- monoclinic HfO2 (P21/c), Os on Hf's site, charge -3, spin 1/2, about C1 symmetry, nucleus: O with 3 Hf at 2.05 to 2.14 Å, 3.21 Å from the atom with the most spin: DFT-HSE06 (remark: this charge is never the stable one) a<sub>iso</sub>(¹⁷O) -1.89 MHz, anisotropic part b of the ¹⁷O hyperfine interaction (A∥ = a<sub>iso</sub> + 2b) -0.96 MHz, ¹⁷O nuclear quadrupole coupling e²Qq/h 1.00 MHz, EFG asymmetry parameter η 0.84, integrated spin magnetization in the atom's Voronoi volume 0.005 electrons, PAW-sphere p spin population of the atom 0.003 electrons